Cu₂CdGeSe₂S₂ (No. 5) was studied in hybrid DFT (HSE06), where its E_f equals -0.5 eV atom⁻¹.
Within DFT (r2SCAN), the (10-11) BaLa₇Ti₈Sb₈O₄₈ surface (No. 5) is found to have a surface energy of 0.8 J/m2.